DFT results

Within r2SCAN+rVV10, CaGa2Se4 in Cccm is found to have a formation enthalpy of -1.16 eV/atom.
Tl2SnTe2 in R-3m was studied in r2SCAN+rVV10, where its D_calc equals 7.78 g/cc, its decomposition energy (negative if stable) equals 20 meV per atom and its cohesive energy (E_coh) equals 2.94 eV/atom.
BeF6MgRb2 in #225 was studied in r2SCAN0, where its volume per atom equals 11.8 Å^3/atom.
Within HSE06 hybrid DFT, K2BaS2 in P-3m1 is found to have a theoretical smallest direct gap of 3.77 eV.
Within r2SCAN meta-GGA, AgCoCs3O4 in #1 is found to have a magnetic moment per atom of 0.00 μB/atom.
Cl6Na2Ti in #148 was studied in HSE06 hybrid DFT, where its theoretical E_gap equals 3.47 eV.
Within r2SCAN+D4, As4S3Te2 in #11 is found to have a D_calc of 4.15 g/cc and a decomposition energy (negative if stable) of 51 meV per atom.
Within r2SCAN meta-GGA, Zr3Ni4Ge4 in Immm is found to have a volume per atom of 15.0 Å^3/atom.
MnNi in #62 was studied in r2SCAN meta-GGA, where its formation enthalpy equals -0.20 eV/atom.
Within r2SCAN+rVV10 with independent particles and HSE06's gap, at long wavelengths, Li6LuSb3 in #166 (gap: HSE06, wavelength: 589, thickness: 500) is found to have a zero-frequency IPA refractive index n(0) of 3.34 and a long-wavelength birefringence in the independent-particle approximation of 0.028.
Within r2SCAN meta-GGA, BaPtSb in #194 is found to have a rigidity modulus of 24 GPa and a Young's modulus of 64 GPa.
TlSbSe2 in P-1 was studied in r2SCAN+rVV10, where its theoretical E_gap equals 1.05 eV. In the lab, TlSbSe2 (monoclinic, P21) shows a band gap of 0.82 eV (single crystal).
B4CoCr2Ir2 in #65 was studied in r2SCAN meta-GGA, where its formation enthalpy equals -0.22 eV/atom.
Ba2TaBN4 in I-4 was studied in HSE06 hybrid DFT, where its theoretical smallest direct gap equals 3.03 eV.
BReTi in #63 was studied in DFT (PBE), where its rigidity modulus equals 183 GPa and its Young's modulus equals 450 GPa.
AgBaF6 in #2 was studied in r2SCAN meta-GGA, where its formation enthalpy equals -2.26 eV/atom.
Br9Cs3Mo2 in #160 was studied in r2SCAN+rVV10, where its D_calc equals 4.76 g/cc, its decomposition energy (negative if stable) equals 8 meV per atom and its cohesive energy (E_coh) equals 3.37 eV/atom.
CsInSn2Te6 in #162 was studied in r2SCAN+rVV10, where its magnetic moment per atom equals 0.00 μB/atom.
Gd3O6Tl in #12 was studied in r2SCAN meta-GGA, where its lowest energy among non-FM spin configurations, referenced to FM equals -3 meV per magnetic atom.
Within r2SCAN meta-GGA, B2GaVW4 in #140 is found to have an incompressibility of 297 GPa.
Within r2SCAN meta-GGA, CuSc2Si2 in #12 is found to have a volume per atom of 16.5 Å^3/atom.
Within DFT (PBEsol), FeSSb in #14 is found to have a magnetic moment per atom of 0.00 μB/atom.
CrK3O4 in #121 was studied in r2SCAN meta-GGA, where its formation enthalpy equals -1.98 eV/atom.
Within r2SCAN meta-GGA, OV in #63 is found to have a maximum on-site magnetic moment of 2.02 Bohr magnetons, a μ_0M of 0.00 T and a lowest energy among non-FM spin configurations, referenced to FM of -529 meV per magnetic atom.